DFT results

At the DFT (r2SCAN) level, S4ScTi3 (space group P-6m2) shows a density of 4.21 g/cm^3, a decomposition energy (negative if stable) of 61 meV/atom, a cohesive energy Ec of 5.45 eV/atom and a total density of states (TDOS) at EF of 0.28 per eV per atom.
According to DFT (r2SCAN), CuInSiTe4 (space group I-4) has a volume of 30.8 Å³/atom.
At the DFT (r2SCAN) level, CoMoTc6 (space group P-6m2) shows a largest local moment of 1.02 μB, a Js of 0.00 T, an absolute DOS spin polarization at EF of 0.00 % and a FM stabilisation energy against the most favourable competing order of -9.2 meV per magnetic atom.
At the strained cells' levels (r²SCAN, without spin-orbit coupling) level, Th3P4-type As4Th3 (temperature: 600, bands: hse06, carriers: electrons, doping: 19) shows a deformation potential constant E1 for electrons of 3.4 eV.
According to DFT (r2SCAN), the InO2Sc3(001) surface (space group Pmmn) has a work function Φ of 4.01 eV.
At the DFT (r2SCAN) level, KLuMg6S4Se4 (space group P-3m1) (temperature: 300) shows a largest principal value of the r2SCAN BTE lattice thermal conductivity tensor at 300 K of 10.56 W/m·K, a κL (avg., isotopically pure, 300 K, r2SCAN-BTE) of 8.04 W/m·K, a fractional four-phonon contribution to the inverse lifetime of heat-carrying phonons at 300 K from Boltzmann transport theory at the r2SCAN level of 12.0 %, a mean free path above which phonons carry half of the heat at 300 K (Boltzmann transport, r²SCAN) of 31.7 nm, a κL along a at 300 K (BTE, r2SCAN) of 10.56 W/m·K and a phonon thermal conductivity along b at 300 K from r²SCAN Boltzmann transport calculations of 10.56 W/m·K.
At the DFT (r2SCAN) level, the (41-50) surface of CsFeF6 (space group R-3) (remark: perhaps lowered by a distortion) shows an E_surf of 0.11 J/m^2.
According to MPB, on r²SCAN with the gap of HSE06, orthorhombic AgNbO3 (space group Pbcm) has a smallest distance between the centers of two waveguides for 633 nm light of 746 nm.
According to hybrid DFT (HSE06), ErSe2Tl (space group R-3m) (remark: 4f levels left out) has a calculated band gap of 1.62 eV.
According to r²SCAN, from the elastic constants, PtSiS (space group P213) has a longitudinal elastic wave velocity of the polycrystalline aggregate of 5.71 km s⁻¹, a vt (polycrystal) of 3.27 km s⁻¹ and an elastic Debye temperature of 424 K.
At the DFT (r2SCAN) level, La3NiO (space group Pnma) shows an E_f of -1.35 eV/atom.
At the DFT (r2SCAN) level, MgZnSi2As4 (space group I-4) shows a net magnetic moment μ of 0.00 μ_B/atom.
According to r²SCAN+U, HoCrO3 (space group Pnma) has a density of 8.14 g/cm^3 and a decomposition energy (negative if stable) of -60 meV/atom.
According to r²SCAN+rVV10, Hg4As3P5 (space group P1) has a density of 7.00 g/cm^3, a decomposition energy (negative if stable) of 20 meV/atom and a cohesive energy Ec of 2.47 eV/atom.
According to DFT (r2SCAN), HgS3Zn2 (space group Fdd2) has a density of 5.51 g/cm^3, a decomposition energy (negative if stable) of 21 meV/atom and a cohesive energy Ec of 2.76 eV/atom.
According to DFT (r2SCAN), Al17Ga3Mo4 (space group R32) has an elastic shear modulus of 94 GPa and a Young's modulus E of 227 GPa.